First-principles data

With r2SCAN, we obtain for monoclinic Hf₂N₂O (P2₁/m) a smallest separation between any hafnium atom and another atom of 1.988 Å.

Calculations on trigonal LiMg₂ (P3̄m1) (+0.75% [112̄0] uniaxial strain) with MEAM (force field) yield a V/N of 22.4 Å³/atom.